Simulation summary

Within LDA, Y$_3$MnAl$_3$SiGe (space group P-6, hexagonal) (no spin) (remark: doubtful: it includes the strain energy of another functional's geometry) is found to have an energy relative to the ferromagnetic start of 88.66 meV per Mn atom.
ZnCdMnNbO$_6$ (space group P1, triclinic) (no spin) was studied in HSE06 (remark: doubtful: it includes the strain energy of another functional's geometry), where its energy relative to the ferromagnetic start equals 2791 meV per Mn atom.
Mn$_4$HgGaC$_2$ (space group P-6m2, hexagonal) (spins alternating (11-20) planes) was studied in AM05 (remark: doubtful: it includes the strain energy of another functional's geometry), where its energy relative to the ferromagnetic start equals 97.84 meV per Mn atom.